{"compound": "V6AsP", "space_group": "Pm-3", "method": "SevenNet-0 (machine-learned potential)", "ΔE_mix vs. Pm-3n V3P and Pm-3n V3As [meV/atom]": 1.592}
{"compound": "V12As3P", "space_group": "Fm-3", "method": "mBEEF", "remark": "doubtful: it includes the strain energy of another functional's geometry", "ΔE_mix vs. Pm-3n V3P and Pm-3n V3As [meV/atom]": 0.184}